{"compound": "Sr2LiNH2", "space_group": "Pnma", "method": "r2SCAN", "Li–N nearest-neighbor distance [Å]": 1.92, "Li–H nearest-neighbor distance [Å]": 2.02, "Sr–N nearest-neighbor distance [Å]": 2.54, "Sr–H nearest-neighbor distance [Å]": 2.55}
{"compound": "HfY3N4", "space_group": "Cmmm", "method": "r2SCAN", "Hf–N nearest-neighbor distance [Å]": 2.29, "Y–N nearest-neighbor distance [Å]": 2.39}
{"compound": "Hf2TlC", "space_group": "P63/mmc", "method": "r2SCAN", "Hf–C nearest-neighbor distance [Å]": 2.27, "Hf–Tl nearest-neighbor distance [Å]": 3.14}
{"compound": "Bi2CaO5", "space_group": "Cmcm", "method": "r2SCAN", "Bi–O nearest-neighbor distance [Å]": 2.12, "Ca–O nearest-neighbor distance [Å]": 2.28}
{"compound": "ordered Hf0.5Zr0.5O2", "space_group": "P4/nbm", "method": "r2SCAN", "Zr–O nearest-neighbor distance [Å]": 2.05, "Hf–O nearest-neighbor distance [Å]": 2.20}
{"compound": "Cu6BiO8", "space_group": "Fm-3m", "method": "r2SCAN", "Cu–O nearest-neighbor distance [Å]": 1.93, "Bi–O nearest-neighbor distance [Å]": 2.33}
{"compound": "TiP-type HfAs", "method": "r2SCAN", "Hf–As nearest-neighbor distance [Å]": 2.65}
{"compound": "ζ-Mn2N", "space_group": "Pbcn", "method": "r2SCAN", "Mn–N nearest-neighbor distance [Å]": 1.99}
{"compound": "LiMnF4·H2O", "space_group": "Pnma", "method": "r2SCAN+U", "O–H nearest-neighbor distance [Å]": 0.97, "Mn–F nearest-neighbor distance [Å]": 1.84, "H–F nearest-neighbor distance [Å]": 1.87, "Li–F nearest-neighbor distance [Å]": 2.01}
{"compound": "ZnBe3Se4", "space_group": "P-43m", "method": "r2SCAN", "Be–Se nearest-neighbor distance [Å]": 2.26, "Zn–Se nearest-neighbor distance [Å]": 2.40}
{"compound": "CaB2S4", "space_group": "Cccm", "method": "r2SCAN", "B–S nearest-neighbor distance [Å]": 1.92, "Ca–S nearest-neighbor distance [Å]": 2.96}
{"compound": "Sr8P5F", "space_group": "I-4", "method": "r2SCAN+rVV10", "Sr–F nearest-neighbor distance [Å]": 2.95, "Sr–P nearest-neighbor distance [Å]": 2.97}
{"compound": "Ru3Ca2O8", "space_group": "C2/m", "method": "r2SCAN", "Ru–O nearest-neighbor distance [Å]": 1.96, "Ca–O nearest-neighbor distance [Å]": 2.30}
{"compound": "ZnHfO3", "space_group": "R-3c", "method": "r2SCAN", "Zn–O nearest-neighbor distance [Å]": 1.91, "Hf–O nearest-neighbor distance [Å]": 2.09}
{"compound": "YbNi2P2", "space_group": "I4/mmm", "method": "r2SCAN", "Ni–P nearest-neighbor distance [Å]": 2.26, "Yb–P nearest-neighbor distance [Å]": 2.94}
{"compound": "MnCu2F8", "space_group": "I-42m", "method": "r2SCAN+U", "Cu–F nearest-neighbor distance [Å]": 1.90, "Mn–F nearest-neighbor distance [Å]": 1.93}